Computed values

r2SCAN+rVV10 run on amorphous Al₂O₃ surface bearing 7.2 OH groups per nm², reaction O-H* + MoO2Cl2 → O-MoO2Cl* + HCl at a full inhibitor layer of trichloro(propyl)silane (bound by Si(nPr)Cl3 + H* → SiC3H7Cl2* + HCl; 2.7 per nm²), 1.11 nm² cell (remark: not checked against measurements; one patch of a glass that a learned potential made; the separated products may be too high; the slab has a lower form) finished: net reaction energy with reactants and products at infinite separation = 0.22 eV
rev-vdW-DF2//r2SCAN+rVV10 run on methylated amorphous SiO2 (a model of SiOCH), with 2.8 Si-CH3 and 1.4 OH per nm², reaction O-H* + MoO2Cl2 → O-MoO2Cl* + HCl at a full inhibitor layer of acetylacetone (enol) (bound by Hacac + OH* → C5H7O2* + H2O; 0.7 per nm²), 1.45 nm² cell (remark: not checked against measurements; one patch of a glass that a learned potential made; the slab may have a lower form) finished: transition-state level, with the zero of energy at the separated reactants = 1.40 eV, activation barrier relative to the adsorbed state = 1.81 eV, reaction energy with the products still adsorbed, referenced to the separated reactants = 0.39 eV, net reaction energy with reactants and products at infinite separation = 0.79 eV
r2SCAN (VASP) run on cubic indium arsenide InAs (space group F4̄3m, no. 216), He interstitial at the (111) intrinsic stacking fault, charge 0 finished: Bader charge of He at the lowest-energy site in the fault = -0.1 e, distance from He to its nearest In neighbour at the most energetically favourable site in the fault = 2.832 angstrom, net atomic charge of He from Bader analysis, far from the fault = -0.1 e, shortest nearest-neighbour distance d(He–In) at a site remote from the fault = 2.708 angstrom, V_rel (far from the fault) = 3.2 Å3
optB88-vdW//rev-vdW-DF2 run on Ta(CH₃O)₂ on the Si-terminated (101̄2) surface of TaSi₂ (remark: the same calculation in rev-vdW-DF2 missed its lab check) finished: formation energy (reference phases: Ta(s), CH₄(g), H₂O(g), H₂(g)) = -0.56 eV